Relaxed structures from a DFT study of Be on Si's site next to interstitial F in SiC (P63mc)

They can include metastable forms and reference structures, such as a clean host or a free molecule. Learned potentials proposed many of the starting structures, and made any amorphous part.

A periodic cell (BeC200FSi199, net moment 1 μB), relaxed in HSE06:
401
Lattice="15.3642 0 0 -7.6821 13.3058 0 0 0 20.1129" pbc="T T T"
Si 1.536 2.664 -0.002
Si 4.61 2.664 -0.002
Si -0.002 5.325 -0.001
Si 3.073 5.325 -0.001
Si 6.147 5.325 -0.001
Si 1.535 7.986 -0.001
Si 4.611 7.986 -0.001
Si 3.073 10.646 -0.002
C 10.755 7.707 1.731
C -3.023 10.702 1.808
C 9.169 10.702 1.808
C -0.008 0.016 1.881
C 3.073 0.012 1.882
C 6.153 0.016 1.881
C 9.219 -0.001 1.883
C 12.291 -0.001 1.883
C -1.536 2.659 1.885
C 1.536 2.667 1.885
C 4.61 2.667 1.885
C 7.681 2.659 1.885
C 10.755 2.655 1.884
C -0.001 5.326 1.887
C 3.073 5.326 1.886
C 6.147 5.326 1.887
C 9.209 5.296 1.885
C 12.301 5.296 1.885
C -1.545 7.988 1.889
C 1.535 7.985 1.886
C 4.611 7.985 1.886
C 7.691 7.988 1.889
C -0.001 10.644 1.884
C 3.073 10.644 1.885
C 6.147 10.644 1.884
Be -4.609 10.146 2.078
Si -0.001 1.778 2.511
Si 3.073 1.778 2.51
Si 6.146 1.778 2.511
Si 9.217 1.771 2.512
Si 12.292 1.771 2.512
Si -1.53 4.425 2.514
Si 1.536 4.44 2.513
Si 4.609 4.44 2.513
Si 7.675 4.425 2.514
Si 10.755 4.425 2.514
Si -3.061 7.071 2.513
Si -0.004 7.103 2.513
Si 3.073 7.1 2.513
Si 6.15 7.103 2.513
Si 9.207 7.071 2.513
Si -1.57 9.777 2.492
Si 1.533 9.761 2.51
Si 4.613 9.761 2.51
Si 7.715 9.777 2.492
Si -6.153 12.42 2.488
Si -3.066 12.42 2.488
Si -0.002 12.419 2.507
Si 3.073 12.418 2.511
Si 6.148 12.419 2.507
F -4.609 9.318 3.352
C 0.001 1.775 4.406
C 3.073 1.774 4.405
C 6.145 1.775 4.406
C 9.218 1.772 4.406
C 12.292 1.772 4.406
C -1.536 4.434 4.409
C 1.536 4.437 4.407
C 4.609 4.437 4.407
C 7.681 4.434 4.409
C 10.755 4.431 4.409
C -3.087 7.098 4.421
C -0.005 7.099 4.408
C 3.073 7.098 4.406
C 6.15 7.099 4.408
C 9.232 7.098 4.421
C -1.546 9.76 4.402
C 1.535 9.758 4.405
C 4.611 9.758 4.405
C 7.692 9.76 4.402
C -6.146 12.414 4.4
C -3.072 12.414 4.4
C -0.001 12.419 4.404
C 3.073 12.418 4.405
C 6.146 12.419 4.404
C -4.609 9.728 4.77
Si -0.002 0.002 5.024
Si 6.147 0.002 5.024
Si -1.536 2.658 5.028
Si 1.537 2.662 5.026
Si 4.609 2.662 5.026
Si 7.682 2.658 5.028
Si 10.755 2.656 5.029
Si 0 5.323 5.028
Si 3.073 5.324 5.027
Si 6.146 5.323 5.028
Si 9.219 5.313 5.034
Si 12.291 5.313 5.034
Si -1.541 7.986 5.03
Si 1.535 7.984 5.026
Si 4.61 7.984 5.026
Si 7.686 7.986 5.03
Si 0 10.645 5.023
Si 3.073 10.644 5.025
Si 6.145 10.645 5.023
Si -4.609 13.304 5.022
Si 1.536 13.304 5.026
Si 4.609 13.304 5.026
Si -3.016 10.677 5.094
Si 9.162 10.677 5.094
Si 10.755 7.893 5.184
C -1.535 2.657 6.915
C 1.537 2.66 6.913
C 4.609 2.66 6.913
C 7.681 2.657 6.915
C 10.755 2.656 6.916
C -0.001 5.321 6.915
C 3.073 5.322 6.914
C 6.146 5.321 6.915
C 9.219 5.313 6.924
C 12.291 5.313 6.924
C -1.54 7.982 6.92
C 1.535 7.982 6.914
C 4.61 7.982 6.914
C 7.685 7.982 6.92
C -0.002 10.643 6.914
C 3.073 10.642 6.912
C 6.147 10.643 6.914
C -7.682 13.303 6.915
C -4.609 13.303 6.914
C -1.537 13.303 6.915
C 1.536 13.303 6.913
C 4.61 13.303 6.913
C 10.755 7.941 7.02
C -3.065 10.646 6.962
C 9.211 10.646 6.962
Si 1.536 0.886 7.543
Si 4.609 0.886 7.543
Si 7.682 0.884 7.543
Si 10.755 0.882 7.543
Si 13.828 0.884 7.543
Si 0 3.546 7.543
Si 3.073 3.548 7.542
Si 6.145 3.546 7.543
Si 9.216 3.539 7.547
Si 12.294 3.539 7.547
Si -1.537 6.205 7.549
Si 1.536 6.208 7.543
Si 4.609 6.208 7.543
Si 7.682 6.205 7.549
Si 0.001 8.869 7.545
Si 3.073 8.869 7.542
Si 6.145 8.869 7.545
Si 1.537 11.529 7.542
Si 4.608 11.529 7.542
Si 10.755 6.171 7.595
Si -3.065 8.862 7.579
Si 9.21 8.862 7.579
Si -4.609 11.539 7.567
Si -1.526 11.536 7.565
Si 7.671 11.536 7.565
C 1.536 0.886 9.435
C 4.609 0.886 9.435
C 7.682 0.885 9.435
C 10.755 0.884 9.434
C 13.828 0.885 9.435
C 0 3.547 9.435
C 3.073 3.547 9.434
C 6.146 3.547 9.435
C 9.218 3.543 9.438
C 12.292 3.543 9.438
C -1.538 6.207 9.44
C 1.536 6.208 9.435
C 4.609 6.208 9.435
C 7.683 6.207 9.44
C 0 8.869 9.437
C 3.073 8.869 9.434
C 6.146 8.869 9.437
C -1.532 11.533 9.449
C 1.537 11.529 9.434
C 4.609 11.529 9.434
C 7.677 11.533 9.449
C 10.755 6.191 9.47
C -3.07 8.868 9.459
C 9.215 8.868 9.459
C -4.609 11.532 9.451
Si -0.001 0.002 10.061
Si 3.073 0.002 10.062
Si 6.147 0.002 10.061
Si -1.535 2.658 10.057
Si 1.537 2.661 10.056
Si 4.609 2.661 10.056
Si 7.681 2.658 10.057
Si 10.755 2.656 10.058
Si -3.068 5.312 10.071
Si 0.001 5.32 10.057
Si 3.073 5.321 10.056
Si 6.144 5.32 10.057
Si 9.214 5.312 10.071
Si -1.532 7.98 10.066
Si 1.537 7.982 10.056
Si 4.608 7.982 10.056
Si 7.678 7.98 10.066
Si 10.755 7.976 10.071
Si -3.07 10.646 10.069
Si 0.004 10.643 10.062
Si 3.073 10.643 10.055
Si 6.142 10.643 10.062
Si 9.216 10.646 10.069
Si 1.536 13.304 10.056
Si 4.609 13.304 10.056
C 0 0.001 11.944
C 3.073 0.002 11.944
C 6.146 0.001 11.944
C 9.219 -0.001 11.941
C 12.291 -0.001 11.941
C -1.536 2.66 11.942
C 1.537 2.662 11.941
C 4.609 2.662 11.941
C 7.681 2.66 11.942
C 10.755 2.659 11.943
C 0.001 5.321 11.942
C 3.073 5.322 11.942
C 6.144 5.321 11.943
C -1.534 7.981 11.948
C 1.537 7.982 11.942
C 4.608 7.982 11.942
C 7.679 7.981 11.948
C -6.147 10.645 11.949
C -3.072 10.645 11.949
C 0.002 10.643 11.945
C 3.073 10.644 11.94
C 6.144 10.643 11.945
C -3.07 5.318 11.951
C 9.215 5.318 11.951
C 10.755 7.981 11.951
Si 0.001 1.775 12.571
Si 3.073 1.776 12.571
Si 6.145 1.775 12.571
Si 9.218 1.773 12.571
Si 12.292 1.773 12.571
Si -1.533 4.433 12.574
Si 1.537 4.435 12.571
Si 4.608 4.435 12.571
Si 7.678 4.433 12.574
Si 10.755 4.432 12.574
Si -3.071 7.094 12.575
Si 0.003 7.094 12.573
Si 3.073 7.096 12.571
Si 6.143 7.094 12.573
Si 9.217 7.094 12.575
Si -4.609 9.757 12.575
Si -1.535 9.757 12.573
Si 1.538 9.756 12.571
Si 4.607 9.756 12.571
Si 7.68 9.757 12.573
Si -6.146 12.421 12.573
Si -3.073 12.421 12.573
Si 0.001 12.419 12.571
Si 3.073 12.418 12.57
Si 6.145 12.419 12.571
C 0.001 1.777 14.46
C 3.073 1.778 14.461
C 6.145 1.777 14.46
C 9.218 1.774 14.462
C 12.292 1.774 14.462
C -1.533 4.434 14.462
C 1.537 4.437 14.462
C 4.608 4.437 14.462
C 7.679 4.434 14.462
C 10.755 4.434 14.463
C -3.072 7.096 14.463
C 0.002 7.096 14.463
C 3.073 7.096 14.463
C 6.143 7.096 14.463
C 9.217 7.096 14.463
C -4.609 9.759 14.461
C -1.535 9.758 14.461
C 1.538 9.756 14.46
C 4.607 9.756 14.46
C 7.68 9.758 14.461
C -6.146 12.422 14.46
C -3.073 12.422 14.46
C 0 12.419 14.461
C 3.073 12.419 14.461
C 6.145 12.419 14.461
Si 0 0.004 15.079
Si 3.073 0.004 15.08
Si 6.146 0.004 15.079
Si 9.219 0 15.083
Si 12.291 0 15.083
Si -1.536 2.661 15.084
Si 1.537 2.663 15.084
Si 4.609 2.663 15.084
Si 7.681 2.661 15.084
Si 10.755 2.66 15.084
Si -3.07 5.321 15.08
Si 0.001 5.323 15.085
Si 3.073 5.323 15.085
Si 6.144 5.323 15.085
Si 9.216 5.321 15.08
Si -4.609 7.984 15.08
Si -1.534 7.983 15.081
Si 1.537 7.984 15.085
Si 4.608 7.984 15.085
Si 7.68 7.983 15.081
Si -6.147 10.647 15.078
Si -3.072 10.647 15.078
Si 0.003 10.644 15.08
Si 3.073 10.644 15.083
Si 6.143 10.644 15.08
C -0.001 0.007 16.96
C 3.073 0.007 16.962
C 6.147 0.007 16.96
C 9.219 0.001 16.968
C 12.291 0.001 16.968
C -1.536 2.663 16.968
C 1.536 2.665 16.969
C 4.609 2.665 16.969
C 7.682 2.663 16.968
C 10.755 2.661 16.968
C -3.069 5.32 16.962
C 0 5.324 16.97
C 3.073 5.324 16.971
C 6.145 5.324 16.97
C 9.214 5.32 16.962
C -4.609 7.984 16.963
C -1.534 7.984 16.964
C 1.537 7.985 16.97
C 4.609 7.985 16.97
C 7.679 7.984 16.964
C 0.004 10.644 16.961
C 3.073 10.645 16.968
C 6.141 10.644 16.961
C -6.149 10.651 16.958
C -3.07 10.651 16.958
Si 1.536 0.89 17.595
Si 4.61 0.89 17.595
Si 7.683 0.889 17.596
Si 10.755 0.887 17.597
Si 13.827 0.889 17.596
Si 9.218 3.548 17.596
Si 12.292 3.548 17.596
Si 0 3.55 17.599
Si 3.073 3.551 17.599
Si 6.146 3.55 17.599
Si -1.537 6.211 17.596
Si 1.536 6.211 17.6
Si 4.609 6.211 17.6
Si 7.682 6.211 17.596
Si 10.755 6.202 17.576
Si -3.068 8.877 17.583
Si 0 8.873 17.597
Si 3.073 8.872 17.599
Si 6.146 8.873 17.597
Si 9.214 8.877 17.583
Si -4.609 11.539 17.585
Si -1.528 11.539 17.581
Si 1.537 11.532 17.597
Si 4.608 11.532 17.597
Si 7.674 11.539 17.581
C 1.535 0.892 19.487
C 4.611 0.892 19.487
C 7.685 0.892 19.487
C 10.755 0.887 19.489
C 13.824 0.892 19.487
C 9.218 3.547 19.488
C 12.291 3.547 19.488
C -0.001 3.552 19.491
C 3.073 3.551 19.491
C 6.147 3.552 19.491
C -1.539 6.212 19.49
C 1.536 6.212 19.491
C 4.61 6.212 19.491
C 7.684 6.212 19.49
C 10.755 6.19 19.457
C -3.067 8.883 19.468
C -0.002 8.872 19.49
C 3.073 8.872 19.491
C 6.148 8.872 19.49
C 9.212 8.883 19.468
C -4.609 11.543 19.466
C -1.518 11.546 19.457
C 1.538 11.532 19.488
C 4.607 11.532 19.488
C 7.664 11.546 19.457
Si -4.609 7.985 20.032
Si 3.073 0.004 20.106
Si 6.15 0.004 20.105
Si 9.219 0.001 20.109
Si 12.291 0.001 20.109
Si 15.36 0.004 20.105
Si -1.537 2.662 20.11
Si 7.683 2.662 20.11
Si 10.755 2.66 20.11
Si 9.218 5.32 20.107
Si 12.291 5.32 20.107
Si -1.543 7.988 20.109
Si 7.689 7.988 20.109
Si -0.001 10.65 20.108
Si 6.147 10.65 20.108
Si -3.054 10.671 20.079
Si 9.199 10.671 20.079

A periodic cell (BeC200FSi199, charge -1), relaxed in HSE06:
401
Lattice="15.3642 0 0 -7.6821 13.3058 0 0 0 20.1129" pbc="T T T"
Si 0 0.001 0
Si 3.077 0.002 0
Si 12.288 0.002 0
Si 1.54 2.663 0
Si 13.824 2.663 0
Si 0 5.323 0.001
Si 3.078 5.325 -0.002
Si 12.287 5.325 -0.002
Si -1.537 7.982 -0.001
Si 1.537 7.982 -0.001
Si 4.609 7.978 -0.001
Si 7.682 7.974 -0.002
Si 10.755 7.978 -0.001
Si -6.145 10.642 0
Si -3.072 10.643 0
Si 3.073 10.643 0
Si 6.146 10.642 0
C 7.682 2.587 1.732
C 6.121 5.345 1.811
C 9.243 5.345 1.81
C 0 0.002 1.886
C 3.074 0.003 1.886
C 12.29 0.003 1.886
C 1.539 2.662 1.887
C 4.618 2.665 1.884
C 10.747 2.665 1.884
C 13.825 2.662 1.887
C -3.073 5.321 1.886
C 0 5.321 1.887
C 3.073 5.321 1.886
C -4.611 7.988 1.887
C -1.537 7.984 1.885
C 1.537 7.984 1.885
C 4.611 7.988 1.887
C 7.682 7.983 1.885
C -6.146 10.646 1.887
C -3.074 10.646 1.887
C 0 10.643 1.884
C 3.074 10.646 1.887
C 6.146 10.646 1.887
C -1.539 13.302 1.884
C 1.539 13.302 1.884
Be 7.682 4.441 1.98
Si 0 1.777 2.512
Si 3.087 1.783 2.51
Si 6.194 1.803 2.47
Si 9.17 1.803 2.47
Si 12.277 1.783 2.51
Si -1.543 4.438 2.509
Si 1.543 4.438 2.509
Si 4.658 4.455 2.484
Si 10.706 4.455 2.484
Si -3.079 7.095 2.507
Si 0 7.096 2.511
Si 3.079 7.095 2.507
Si 6.154 7.053 2.485
Si 9.211 7.053 2.485
Si 7.682 9.749 2.51
Si -4.61 9.754 2.51
Si -1.537 9.758 2.51
Si 1.537 9.758 2.51
Si 4.61 9.754 2.51
Si -6.143 12.421 2.512
Si -3.067 12.423 2.509
Si 0 12.424 2.506
Si 3.067 12.423 2.509
Si 6.144 12.421 2.512
F 7.685 4.073 3.476
C 0 1.777 4.407
C 3.081 1.781 4.407
C 6.171 1.794 4.41
C 9.193 1.794 4.41
C 12.283 1.781 4.407
C -1.539 4.437 4.406
C 1.539 4.437 4.406
C 4.625 4.445 4.405
C 10.74 4.445 4.405
C -3.073 7.099 4.405
C 0 7.098 4.406
C 3.073 7.099 4.405
C 6.144 7.093 4.406
C 9.22 7.093 4.406
C -4.608 9.762 4.406
C -1.536 9.759 4.406
C 1.536 9.759 4.406
C 4.608 9.762 4.406
C 7.682 9.757 4.407
C -6.144 12.422 4.407
C -3.069 12.425 4.407
C 0 12.42 4.405
C 3.069 12.425 4.407
C 6.144 12.422 4.407
C 7.682 4.443 4.851
Si 0 0.003 5.024
Si 3.077 0.006 5.024
Si 6.151 0.01 5.022
Si 9.213 0.01 5.022
Si 12.288 0.006 5.024
Si 1.541 2.664 5.023
Si 4.624 2.669 5.02
Si 10.74 2.669 5.02
Si 13.824 2.664 5.023
Si 0 5.323 5.023
Si 3.077 5.324 5.021
Si 12.287 5.324 5.021
Si -4.609 7.987 5.022
Si -1.537 7.985 5.024
Si 1.537 7.985 5.024
Si 4.609 7.987 5.022
Si 7.682 7.979 5.021
Si -6.146 10.646 5.024
Si -3.071 10.649 5.024
Si 0 10.648 5.024
Si 3.072 10.649 5.024
Si 6.146 10.646 5.024
Si 6.086 5.367 5.125
Si 9.279 5.368 5.125
Si 7.682 2.592 5.196
C 0 0.001 6.913
C 3.074 0.002 6.914
C 12.29 0.002 6.914
C -1.538 2.662 6.913
C 1.538 2.662 6.913
C 4.614 2.663 6.918
C 10.75 2.663 6.918
C -3.073 5.325 6.917
C 0 5.323 6.913
C 3.074 5.325 6.917
C -4.608 7.984 6.917
C -1.536 7.984 6.914
C 1.537 7.984 6.914
C 4.608 7.984 6.917
C 7.682 7.983 6.918
C -6.146 10.646 6.914
C -3.073 10.645 6.913
C 0 10.644 6.914
C 3.073 10.645 6.913
C 6.146 10.646 6.914
C -1.535 13.303 6.92
C 1.535 13.303 6.92
C 7.682 2.62 7.038
C 6.129 5.334 6.99
C 9.236 5.334 6.991
Si 1.537 0.888 7.54
Si 4.611 0.887 7.545
Si 10.753 0.887 7.545
Si 13.827 0.888 7.54
Si 0 3.549 7.54
Si 3.074 3.549 7.543
Si 12.29 3.549 7.543
Si -1.535 6.209 7.541
Si 1.535 6.209 7.541
Si -3.072 8.872 7.541
Si 0 8.87 7.54
Si 3.073 8.872 7.541
Si 6.145 8.872 7.543
Si 9.219 8.872 7.543
Si -4.609 11.533 7.54
Si -1.538 11.529 7.542
Si 1.538 11.529 7.542
Si 4.609 11.533 7.54
Si 7.682 11.533 7.54
Si 7.682 0.853 7.597
Si 6.137 3.543 7.586
Si 9.228 3.543 7.586
Si 4.593 6.22 7.576
Si 7.682 6.221 7.578
Si 10.771 6.22 7.576
C 1.537 0.887 9.434
C 4.611 0.886 9.44
C 10.754 0.886 9.44
C 13.828 0.887 9.434
C 0 3.548 9.433
C 3.073 3.549 9.438
C 12.292 3.549 9.438
C -1.535 6.209 9.435
C 1.535 6.209 9.435
C -3.072 8.871 9.435
C 0 8.87 9.434
C 3.072 8.871 9.435
C 6.145 8.871 9.438
C 9.219 8.871 9.438
C -4.609 11.532 9.434
C -1.537 11.529 9.436
C 1.538 11.529 9.436
C 4.609 11.532 9.434
C 7.682 11.532 9.434
C 7.682 0.868 9.473
C 6.141 3.548 9.467
C 9.223 3.548 9.467
C 4.6 6.215 9.459
C 7.682 6.213 9.461
C 10.764 6.215 9.459
Si 0 0 10.055
Si 3.072 0 10.056
Si 12.292 0 10.056
Si -1.536 2.661 10.055
Si 1.536 2.661 10.055
Si 4.605 2.659 10.068
Si 7.682 2.654 10.073
Si 10.76 2.659 10.068
Si -3.067 5.322 10.065
Si 0 5.322 10.055
Si 3.067 5.322 10.065
Si 6.141 5.326 10.073
Si 9.223 5.326 10.073
Si -4.606 7.989 10.065
Si -1.536 7.983 10.056
Si 1.536 7.983 10.056
Si 4.607 7.988 10.065
Si 7.682 7.988 10.065
Si -6.146 10.646 10.056
Si -3.073 10.644 10.056
Si 0 10.643 10.056
Si 3.073 10.644 10.056
Si 6.146 10.646 10.056
Si -1.541 13.297 10.07
Si 1.541 13.297 10.07
C 0 0 11.941
C 3.071 -0.001 11.941
C 12.293 -0.001 11.941
C -1.535 2.66 11.941
C 1.535 2.66 11.941
C 4.606 2.659 11.949
C 10.759 2.659 11.949
C -3.069 5.321 11.947
C 0 5.322 11.941
C 3.07 5.321 11.947
C -4.609 7.986 11.947
C -1.536 7.983 11.942
C 1.536 7.983 11.942
C 4.609 7.986 11.947
C 7.682 7.987 11.947
C -6.146 10.646 11.942
C -3.074 10.644 11.941
C 0 10.643 11.942
C 3.074 10.644 11.941
C 6.146 10.646 11.942
C 7.682 2.658 11.953
C 6.144 5.324 11.952
C 9.22 5.324 11.952
C -1.541 13.301 11.951
C 1.541 13.301 11.951
Si 0 1.773 12.572
Si 3.07 1.772 12.574
Si 6.143 1.771 12.576
Si 9.221 1.771 12.576
Si 12.295 1.772 12.574
Si -1.534 4.433 12.573
Si 1.534 4.433 12.573
Si 4.607 4.434 12.576
Si 7.682 4.435 12.576
Si 10.758 4.434 12.576
Si -3.072 7.097 12.573
Si 0 7.096 12.572
Si 3.072 7.097 12.573
Si 6.146 7.099 12.576
Si 9.219 7.099 12.576
Si -4.61 9.759 12.573
Si -1.537 9.757 12.572
Si 1.537 9.757 12.572
Si 4.61 9.759 12.573
Si 7.682 9.76 12.574
Si -6.147 12.419 12.572
Si -3.077 12.416 12.574
Si 0 12.416 12.574
Si 3.077 12.416 12.574
Si 6.147 12.419 12.572
C 0 1.773 14.462
C 3.069 1.771 14.462
C 6.143 1.772 14.461
C 9.221 1.772 14.461
C 12.295 1.771 14.462
C -1.534 4.433 14.462
C 1.534 4.433 14.462
C 4.607 4.434 14.461
C 7.682 4.435 14.46
C 10.757 4.434 14.461
C -3.072 7.096 14.462
C 0 7.095 14.462
C 3.072 7.096 14.462
C 6.146 7.099 14.461
C 9.219 7.099 14.461
C -4.61 9.759 14.462
C -1.537 9.757 14.462
C 1.537 9.757 14.462
C 4.61 9.759 14.462
C 7.682 9.76 14.462
C -6.147 12.418 14.462
C -3.078 12.416 14.46
C 0 12.416 14.461
C 3.078 12.416 14.46
C 6.147 12.418 14.462
Si 0 -0.001 15.086
Si -1.535 2.66 15.087
Si 1.535 2.66 15.087
Si 4.606 2.659 15.082
Si 7.682 2.659 15.08
Si 10.758 2.659 15.082
Si -3.071 5.32 15.083
Si 0 5.321 15.086
Si 3.071 5.32 15.083
Si 6.145 5.323 15.081
Si 9.219 5.323 15.081
Si -4.609 7.985 15.083
Si -1.537 7.983 15.086
Si 1.537 7.983 15.086
Si 4.61 7.985 15.083
Si 7.682 7.986 15.084
Si -6.146 10.645 15.087
Si -3.074 10.644 15.086
Si 0 10.644 15.085
Si 3.074 10.644 15.086
Si 6.146 10.645 15.087
Si -4.611 13.304 15.086
Si -1.541 13.302 15.079
Si 1.541 13.302 15.079
Si 4.611 13.304 15.086
C 0 0 16.971
C 3.072 -0.001 16.97
C 12.293 -0.001 16.97
C -1.535 2.66 16.97
C 1.536 2.66 16.97
C 4.605 2.658 16.96
C 7.682 2.656 16.954
C 10.759 2.658 16.96
C -3.069 5.32 16.962
C 0 5.321 16.97
C 3.069 5.32 16.962
C 6.143 5.324 16.956
C 9.221 5.324 16.956
C -4.609 7.987 16.962
C -1.536 7.983 16.969
C 1.537 7.983 16.969
C 4.609 7.987 16.962
C 7.682 7.987 16.963
C -6.146 10.645 16.97
C -3.074 10.643 16.969
C 0 10.643 16.968
C 3.074 10.643 16.969
C 6.146 10.645 16.97
C -1.543 13.299 16.954
C 1.543 13.299 16.954
Si 1.537 0.887 17.601
Si 4.611 0.887 17.597
Si 7.682 0.872 17.572
Si 10.754 0.887 17.597
Si 13.828 0.887 17.601
Si 0 3.547 17.602
Si 3.074 3.548 17.599
Si 6.143 3.548 17.585
Si 9.222 3.548 17.585
Si 12.29 3.548 17.599
Si -1.537 6.208 17.6
Si 1.537 6.208 17.6
Si 4.604 6.212 17.587
Si 7.682 6.21 17.591
Si 10.76 6.212 17.587
Si -3.074 8.87 17.6
Si 0 8.869 17.6
Si 3.074 8.87 17.6
Si 6.146 8.869 17.6
Si 9.218 8.869 17.599
Si -4.609 11.531 17.601
Si -1.537 11.53 17.598
Si 1.538 11.53 17.598
Si 4.61 11.531 17.601
Si 7.682 11.531 17.601
C 7.682 0.853 19.432
C 1.537 0.887 19.492
C 4.611 0.886 19.487
C 10.753 0.886 19.487
C 13.827 0.887 19.492
C 0 3.547 19.492
C 3.074 3.548 19.489
C 6.141 3.547 19.455
C 9.223 3.547 19.455
C 12.291 3.548 19.489
C -1.535 6.208 19.49
C 1.535 6.208 19.49
C 4.595 6.217 19.459
C 7.682 6.212 19.465
C 10.769 6.217 19.459
C -3.073 8.871 19.49
C 0 8.869 19.49
C 3.073 8.871 19.49
C 6.146 8.87 19.489
C 9.219 8.87 19.489
C -4.609 11.532 19.492
C -1.538 11.527 19.488
C 1.539 11.527 19.488
C 4.61 11.532 19.492
C 7.682 11.532 19.492
Si 6.153 0 20.106
Si 9.212 0 20.106
Si 7.682 2.629 20.052
Si 4.621 2.666 20.108
Si 10.743 2.666 20.108
Si 6.133 5.329 20.093
Si 9.232 5.329 20.093
Si 0 10.644 20.11
